DFT results

| Compound | Symmetry | System | Theory | Cell volume per atom [Å³/atom] |
|---|---|---|---|---|
| monoclinic Pb2La5O12 | C2/m, #12 | - | DFT-r2SCAN | 16 |
| cubic RhRbCs2O6 | Fm-3m, #225 | - | DFT-r2SCAN | 19 |
| CrRuCo4Al2 | R-3m | - | SevenNet-0 (machine-learned potential) | 12 |
| monoclinic TiIn2F6 | C2/m, #12 | - | PET-OMat-S (machine-learned potential) | 19 |
| tetragonal Pd2Ti | I4/mmm, #139 | at 5 gigapascals | OFR2 | 15 |
| hexagonal PdTiSi | P63mc, #186 | - | DFT-r2SCAN | 15 |
| triclinic Hf3Al2YC5N | P1, #1 | - | PET-OMAD-S (machine-learned potential) | 12 |
| tetragonal Cu3Pt2Co2 | I4mm, #107 | - | EAM (force field) | 12 |